Simulation summary

| compound | symmetry | system | functional | remark | result |
|---|---|---|---|---|---|
| amorphous SiO2 with 2.1 OSiMe3 and 2.1 OH per nm², with adsorbed CO | - | associative (non-dissociative) adsorption at 0.69 nm⁻² | r²SCAN+rVV10 | one small patch, and a learned potential made the glass; the surface is metastable, as it has a lower form; at best metastable, as a reacted form is lower in r2SCAN+rVV10 | deformation energy of the surface 0.02 eV; distortion energy of the adsorbate, E_dist,ads 0.00 eV; ΔE_int of the deformed adsorbate and slab -0.23 eV; nonlocal vdW term of the adsorption energy -0.15 eV; change in zero-point vibrational energy on adsorption 0.03 eV; ω_max of the adsorbate (harmonic) 2177 cm^-1 |
| MoOBr2 on Mo/N-terminated β-Mo2N(001) | - | - | detailed balance with unit sticking on optB88-vdW//rev-vdW-DF2 | the same calculation in rev-vdW-DF2 missed its lab check on binding energies; some starts fell apart, so it may be short-lived | log10 of the rate constant for desorption in s⁻¹ at 200 °C -31.6; log10 of the rate constant for desorption in s⁻¹ at 300 °C -22.8; log10 of the rate constant for desorption in s⁻¹ at 400 °C -16.7 |
| gas-phase insertion pathway from NbI5 + SiCl2 to Nb(SiCl2I)I4 | - | - | ωB97X-D3(BJ) | - | reacting Nb-I bond length in reactant 1 2.60 Å; Mayer bond order of the reacting Nb-I bond in the first reactant 1.27; Hirshfeld charge of Nb in the first reactant 0.46 e |
| O vacancy defect near the interface of an amorphous Al2O3 film with a β-Ga2O3(-201) substrate | - | 6.0 Å into the β-Ga2O3 from interface 1, total charge 0, reaction: the O vacancy + H2 → 2 H on its cations | HISS | one path at one site in one model; the H2 is bound to the site; the start is hardly a minimum; not checked against measurements | energy of the reaction-path starting point relative to the neutral site and H2 at infinite separation 2.76 eV |
| CoCp(CO)2 adsorbed on Co/Si-terminated CoSi(100) | - | - | detailed balance with unit sticking on rev-vdW-DF2 | this method missed its lab check on binding energies | log10 of the rate constant for desorption in s⁻¹ at 200 °C -4.8; log10 of the rate constant for desorption in s⁻¹ at 300 °C -0.8; log10 of the rate constant for desorption in s⁻¹ at 400 °C 2.0 |
| amorphous Ta2O5 surface with an OH density of 4.7 nm⁻² | - | reaction O-H* + HfCp2Me2 → O-Hf(C5H5)Me2* + CpH (HfCp2Me2 = bis(cyclopentadienyl)dimethylhafnium), slab cell with a surface area of 1.27 nm² | optB88-vdW//r²SCAN+rVV10 | not checked against measurements; one patch of a glass that a learned potential made; the slab has a lower form | ΔE, separated reactants → adsorbed products -1.55 eV; ΔE_rxn (separated reactants → separated products) -0.67 eV; reaction energy from the separated reactants to the separated products, with the surface annealed -0.87 eV; ΔE_des (gaseous product) 0.87 eV |
| Si2H6(a) → 2 SiH3(a) over the Co/Si-terminated CoSi2(110) facet | - | - | harmonic transition-state theory on RPBE//rev-vdW-DF2 | it probably has a faster way to split; no saddle was found on the path; a reactant or product has no intact minimum | log10(k_rev/s⁻¹) at 300 °C, per site at unit coverages 3.5 |
| one Al atom on free-standing monolayer 1T-HfSe2 with two Se vacancies, one in each face and as close as they can be | - | - | RPBE on r²SCAN+rVV10 geometries | the same calculation in r2SCAN+rVV10 missed its lab check; the empty opening is metastable | E_bind at the most favourable binding site, free-atom reference, positive when bound 2.46 eV; saddle-point energy for permeation relative to the free atom -1.71 eV; lowest-energy-site energy with respect to an adatom on the pristine monolayer -0.48 eV; relative energy of the pass-through transition state (zero: adatom on pristine sheet) 0.27 eV |
| wurtzite ZnO | P6_3mc, no. 186 | nickel incorporated on the zinc sublattice, minimum-energy configuration at every charge state | HSE06 | not checked against measurements | formation energy change ΔE_form at the VBM for defect charge +1 and a -1.5% hydrostatic change in cell volume 3 meV; formation energy change ΔE_form at the VBM for defect charge +1 and a +1.5% hydrostatic change in cell volume -3 meV; change in defect formation energy at -2% biaxial strain in the (001) plane for charge state +1, with the Fermi level at the VBM 30 meV; change in defect formation energy at +2% biaxial strain in the (001) plane for charge state +1, with the Fermi level at the VBM -33 meV; change in defect formation energy at -1% strain under uniaxial stress along [100] for charge state +1, most favorable orientation, Fermi level at the VBM 22 meV; change in defect formation energy at +1% strain under uniaxial stress along [100] for charge state +1, most favorable orientation, Fermi level at the VBM 12 meV |
| bare ruthenium(0001) | - | reaction C2H3O2* → C2H3O* + O* at a full inhibitor layer of acetic acid (bound by AcOH → C2H3O2* + ½ H2; 7.6 per nm²), slab cell with a surface area of 1.57 nm² | r²SCAN+rVV10 | other bonds change too | dTS(C–O) of the bond cleaved in the reaction 1.63 Å; lower bound on the imaginary frequency along the reaction coordinate at the transition state 387 cm^-1 |
| gas-phase dissociative ionization e⁻ + Ni(CO)2(thf) → Ni(CO)(thf)⁺ + CO + 2 e⁻ | - | thf: tetrahydrofuran | PBE0-D3(BJ)//ωB97X-D3(BJ) | not checked against measurements; the double hybrid and the other functionals disagree | thermochemical onset at 0 K 7.39 eV |
| gas-phase reaction Cu(hfac)2 + H2O → Cu(OH)(hfac) + Hhfac | - | hfac: hexafluoroacetylacetonato | PBE0-D3(BJ) | not checked against measurements | reaction enthalpy ΔHr at T = 298 K 117.3 kJ mol⁻¹; reaction entropy change at 298 K, 1 bar 66 J/(mol K) |
| amorphous indium gallium zinc oxide with an atomic ratio of In:Ga:Zn = 1:1:2 | - | In atom (bonded to 6 O; 3.41 Å from the defect) at interstitial H (charge -1; as a hydroxyl; nearest metals Zn at 2.3 Å, In at 2.5 Å, In at 2.8 Å, Zn at 2.8 Å and Ga at 3.1 Å) | LAK on r²SCAN geometries | such values missed their lab check, which had only other elements; a learned potential made the glass; it may ionize in a larger cell; metals trap two of the electrons, and in HSE06 such forms are almost never as stable as charge +1; includes a lasting rearrangement of the glass | C_Q(¹¹⁵In) 144 MHz |
| rock salt AlN with Mg on 4.17% of the cation sites and Zr on 4.17% of the cation sites | - | stress-free, one quasi-random Al44Mg2Zr2N48 cell | r2SCAN | the same calculation in r2SCAN+rVV10 missed its lab check | energy relative to the wurtzite phase 314.3 meV per formula unit |
| beta-Ga2O3 | C2/m | interstitial Mn | r²SCAN with HSE06 band edges | a lower state may be missing; an unsure finite-size correction | zero-phonon line for electron capture in charge state +4 2.24 eV; Franck–Condon relaxation energy on electron trapping by the +4 charge state 1.23 eV; full width at half maximum of the emission band at room temperature for electron capture at charge +4 0.73 eV |
| β-Si3N4 | P6_3/m, no. 176 | chromium incorporated on the silicon sublattice, charge -1, spin 3/2, about Cs symmetry, nucleus: Cr with 4 N at 1.89 to 1.91 Å, part of the defect and with the most spin | HSE06 | transition-metal guests' couplings missed their lab check; the orbital term is left out, and may be large | ⁵³Cr isotropic HFCC a_iso 22.6 MHz; axial part (A∥ − A_iso)/2 of the ⁵³Cr hyperfine tensor 5.60 MHz |
| amorphous InGaZnO4 with 6.0 oxygen atoms per nm² of its clean surface exchanged for bromine at 2 Br per O | - | A = 1.16 nm² per surface cell | r²SCAN+rVV10 | a rebuilt layer, which a real surface needn't reach; from a provisional projection; one patch of a glass that a learned potential made | pre-modification mean ICOHP of the back bonds to O that survive, at surface Ga that becomes bonded to 1 added Br -5.98 eV; avg. ICOHP (Ga–O back bonds, intact), after modification, surface Ga bound to 1 added Br -5.94 eV |
| bare copper(111) | - | reaction Ru(EtCp)2 → Ru(EtCp)* + EtCp* (Ru(EtCp)2 = bis(ethylcyclopentadienyl)ruthenium) at a full inhibitor layer of pyridine (bound by pyridine → C5H4N* + ½ H2; 4.7 per nm²), slab cell with a surface area of 1.48 nm² | r²SCAN+rVV10 | not checked against measurements; a surface atom is drawn up, over an unknown barrier; from a constrained structure, not a true saddle | ΔETS (vs. separated reactants) 3.75 eV; activation barrier from the adsorbed state 4.37 eV; change in transition-state energy due to the inhibitor (inhibited − uninhibited, most favorable site on each) 3.88 eV |
| an O vacancy near the interface of amorphous Al2O3 on amorphous InGaZn4O7 | - | 2.1 Å into the amorphous Al2O3 from interface 2, total charge +2, reaction: H in the O vacancy + H on a nearby anion → the vacancy + H2 | r²SCAN + harmonic transition-state theory | one path at one site in one model; the products have a lower arrangement; only H's modes are counted; no tunnelling; not checked against measurements | reverse H/D kinetic isotope effect at 125 °C 2.1; reverse H/D kinetic isotope effect at 400 °C 2.0 |
| polar o-Hf0.5Zr0.5O2 with 6.25% of the cations replaced by Ce | - | (111) thin film, in-plane biaxial strain +3%, one Hf15Zr15Ce2O64 quasirandom supercell, homogeneous ferroelectric switching with the path passing through the tetragonal polymorph | PBEsol | the same calculation in r2SCAN+rVV10 missed its lab check; the tetragonal structure is no minimum here, so the path may pass by others; real films switch at far lower fields | theoretical intrinsic coercivity from the steepest slope of the polarization-reversal path, forward 4.7 MV/cm; ideal coercive field from the steepest point of the switching energy profile, backward 4.9 MV/cm |
| pair of neutral Br and Sb atoms in vacuum | - | unrestricted formalism, lowest electronic state obtained | scalar-relativistic r²SCAN | - | spin-squared expectation value ⟨S²⟩ at 2.2 Å 2.01; spin-squared expectation value ⟨S²⟩ at 2.4 Å 2.01 |
| polar o-phase (Pca21) Hf0.5Zr0.5O2 (100) film with 6 layers of metal ions and vacuum on both sides | - | polar axis c, Hf and Zr in alternate planes, with 1 × (3 O replaced by 2 N) on each face per 26 Å² cell | r²SCAN+rVV10 | not checked against measurements | avg. bond length (cation layer no. 1 from the +P surface) 2.064 Å; avg. bond length (cation layer no. 2 from the +P surface) 2.125 Å; avg. bond length (cation layer no. 3 from the +P surface) 2.139 Å; avg. bond length (cation layer no. 4 from the +P surface) 2.138 Å; avg. bond length (cation layer no. 5 from the +P surface) 2.129 Å; avg. bond length (cation layer no. 6 from the +P surface) 2.076 Å |
| Ir(EtCp)(chd) adsorbed on Ir(111) precovered with 7.4 O per nm² | - | 1.61 nm² cell, chd: 1,3-cyclohexadiene | rev-vdW-DF2 | includes a transfer of charge that depends on the cell, and is probably overstated; an adsorbed state may be short-lived | longest intra-adsorbate C-C bond length 1.54 Å; largest Ir-C bond length inside the adsorbate 2.26 Å |
| [In(CH4N2S)(H2O)5]³⁺ dissolved in water | - | octahedral, singlet, ligand bound by 1 S; ligand, in any protonation state: thiourea | B3LYP-D4/C-PCM with no outer waters | - | In–S(ligand) distance 2.501 Å; d_min(In–OH2) 2.227 Å; longest In–water bond distance 2.241 Å |
| o-HfO2 | Pca2_1, no. 29 | complex formed by fluorine incorporated on the oxygen sublattice and hydrogen at an interstitial site, charge 0, at a 3-fold site of O, C1 symmetry, local vibrational mode: the 3rd highest of 3 | HSE06 at r²SCAN's lattice | - | harmonic frequency 1098 cm^-1 |
| wurtzite InN | - | - | HSE06 | - | minimum principal value of the onsite force-constant tensor Φii of the nitrogen atom 13.9 eV/Å²; N self-force constant in the principal direction of intermediate stiffness 14.6 eV/Å²; N self-force constant along the stiffest principal axis 14.6 eV/Å² |
| amorphous TiO2 surface with an OH density of 4.1 nm⁻² | - | reaction O-H* + RuCpEt(CO)2 → O-Ru(C5H5)(CO)2* + C2H6 (RuCpEt(CO)2 = dicarbonyl(cyclopentadienyl)(ethyl)ruthenium), slab cell with a surface area of 1.46 nm² | ωB97M-V//r²SCAN+rVV10 | r2SCAN+rVV10 missed its lab check on barriers; one patch of a glass that a learned potential made | activation barrier from the adsorbed state 1.14 eV; ΔETS (vs. separated reactants) 0.10 eV |
| interstitial H in a non-crystalline In-Ga-Zn mixed oxide (In:Ga:Zn = 5:1:3 by moles of metal) | - | 168-atom supercell, sample 6, EF at the CBM, referenced to ½H2 | DD-PBE0 | a learned potential made the glass; the activation energy is too high, to judge by measurements | E_form,min + E_mig (long-range), charge +1 0.33 eV |
| amorphous indium gallium zinc oxide with an atomic ratio of In:Ga:Zn = 2:1:1 | - | O atom (bonded to 1 In, 1 Ga and 1 Zn; 2.22 Å from the defect) at an O vacancy (charge +2; the missing O was bonded to 3 In and 1 Zn; nearest metals In at 2.1 Å, In at 2.4 Å, Zn at 2.5 Å, In at 2.8 Å and Zn at 3.1 Å) | LAK on r²SCAN geometries | such values missed their lab check; a learned potential made the glass; includes a lasting rearrangement of the glass | ¹⁷O NMR quadrupolar coupling parameter C_Q 4.65 MHz |
| polar orthorhombic (Pca2_1) ZrO2, Sn on 3.12% of cation sites, uncompensated O vacancies on 3.12% of O sites | - | no applied stress, Zr31SnO62 quasirandom supercell (one configuration), homogeneous reversal via polar-spacer layer interchange | LDA | the same calculation in r2SCAN+rVV10 missed its lab check; real films switch at far lower fields | theoretical intrinsic coercivity from the steepest slope of the polarization-reversal path, forward 8.0 MV/cm; ideal coercive field from the steepest point of the switching energy profile, backward 8.1 MV/cm |
| amorphous indium gallium zinc oxide with an atomic ratio of In:Ga:Zn = 4:1:1 | - | O atom (bonded to 2 In, 1 Ga and 1 Zn; 2.94 Å from the defect) at an O vacancy (charge +2; the missing O was bonded to 2 In, 1 Ga and 1 Zn; nearest metals Ga at 2.3 Å, In at 2.3 Å, In at 2.5 Å, Zn at 2.7 Å and In at 3.6 Å) | r2SCAN | not checked against measurements; a learned potential made the glass; includes a lasting rearrangement of the glass; without the cell's charged background, about 0.2 eV higher per unit of positive charge; with the core hole its sign may differ | O 1s XPS binding energy shift (initial-state approximation) referenced to the mean of all O sites in the defect-free film 0.45 eV; O 1s binding energy shift in the initial-state approximation, relative to the same atom without the defect -0.11 eV |
| Pt5AlP | P4/mmm | r2SCAN structure | r²SCAN + SOC + Boltzmann transport with a constant mean free path | not checked against measurements | transverse orbital magnetoresistance Δρ/ρ at Bλ = 100 T nm (averaged over three axes) 1.1 %; transverse orbital magnetoresistance Δρ/ρ at Bλ = 1000 T nm (averaged over three axes) 43 %; longitudinal orbital magnetoresistance Δρ/ρ at Bℓ = 100 T nm, averaged over three axes 0.26 %; longitudinal orbital magnetoresistance Δρ/ρ at Bℓ = 1000 T nm, averaged over three axes 10 % |